Compound, Symmetry, Case, Functional, Remark, Result
baddeleyite-type HfO2, -, "Lu_{Hf}-Sn_{Hf} pair, charge +1, spin 1, about C1 symmetry, nucleus: O with 3 Hf at 2.03 to 2.16 Å, 2.79 Å from the atom with the most spin", PBEsol on HSE06 geometries, -, "isotropic part of the ¹⁷O hyperfine tensor -1.96 MHz; axial component of the ¹⁷O hyperfine tensor, (A∥ − A_iso)/2 -5.38 MHz; ¹⁷O quadrupole coupling constant -1.14 MHz; atomic spin population (Voronoi partitioning) 0.068 electrons"
low quartz (SiO2), -, "Al_{Si}-Na_{i} pair, charge -1, spin 1/2, about C1 symmetry, nucleus: O with 2 Si at 1.59 to 1.73 Å and 1 Na at 2.43 Å, 1.73 Å from the atom with the most spin", DD-PBE0 on HSE06 geometries, this charge is never the stable one, "isotropic part of the ¹⁷O hyperfine tensor -24.3 MHz; axial component of the ¹⁷O hyperfine tensor, (A∥ − A_iso)/2 -2.66 MHz; ¹⁷O quadrupole coupling constant -5.18 MHz; atomic spin population (Voronoi partitioning) 0.021 electrons"
ordered Hf0.5Zr0.5O2, "Pc, No. 7", "F_{O}-Ga_{Hf} pair, polar orthorhombic phase, Hf and Zr in alternate (001) planes, charge +1, spin 1/2, on the O site with 2 Hf and 1 Zr at a mean 2.11 Å, about C1 symmetry, nucleus: Hf with 7 O at 2.01 to 2.40 Å, 2.4 Å from the atom with the most spin", HSE06, "a lower, rearranged state exists; the isotropic part lacks core polarization", isotropic component of the ¹⁷⁷Hf hyperfine tensor -10.2 MHz; dipolar ¹⁷⁷Hf hyperfine coupling constant T (A∥ = a_iso + 2T) -0.68 MHz
amorphous ternary oxide containing indium and zinc in a mole ratio of 1 to 1, -, "O atom (of a hydroxyl; neighbours Zn at 1.90 Å (which has 4 O), Zn at 2.03 Å (4 O), In at 2.35 Å (5 O); H at 1.002 Å; 1.0 Å from the defect) at interstitial H (charge +1; as a hydroxyl; nearest metals Zn at 2.5 Å, Zn at 2.5 Å, In at 2.7 Å, In at 3.0 Å and In at 3.0 Å)", HSE06 on r2SCAN geometries, such values missed their lab check; a learned potential made the glass, oxygen-17 quadrupolar coupling C_Q -4.34 MHz; electric field gradient asymmetry parameter 0.08
a bilayer of ZrSSe (S-Zr-Se from the bottom) on PtSe2 in AbC BcA stacking, -, "sites lettered from the bottom, anions in capitals, strained to a common lattice", rev-vdW-DF2, not checked against measurements, "out-of-plane potential difference (top minus bottom, in vacuum) -117.2 mV; in-plane rigid-layer mode frequency 12.7 1/cm; interlayer breathing mode of rigid layers 29.6 1/cm"
molybdenum phosphide (MoP), "P-6m2, No. 187", "suspended (11-20)-oriented film, 0.65 nm in thickness,, 4 atomic layers, with 5.6 N atoms/nm² adsorbed in an ordered layer on the top face", RPBE on rescaled r2SCAN geometries, not checked against measurements, "nitrogen adsorption energy ΔE_ads per adatom (referenced to ½ N2, negative if favorable, without zero-point correction) -0.11 eV"
Zr monomer at a close-packed step on Mo(110), -, -, transition-state theory on PBEsol with r2SCAN+rVV10's prefactor, the same calculation in r2SCAN+rVV10 missed its lab check on barriers, Γ_hop per path on the terrace at 25 °C 1.9e+07 s⁻¹; Γ_hop per path on the terrace at 100 °C 1.9e+08 s⁻¹; Γ_hop per path on the terrace at 250 °C 2.5e+09 s⁻¹; Γ_hop per path on the terrace at 400 °C 1.1e+10 s⁻¹
F-43m AlSb with [Te_Sb] = 1.1×10²¹ cm⁻³ (6.25% of Sb sites), -, "periodic array of neutral dopants, at the undoped r2SCAN+rVV10 lattice, no spin-orbit coupling", HSE06 on r2SCAN geometries, not checked against measurements, "EF relative to the CB edge (undoped host, rigid bands, equal number of added electrons) 0.273 eV; DOS(EF) of the pristine host under equivalent rigid-band electron doping 7.5e+21 per eV per cm³"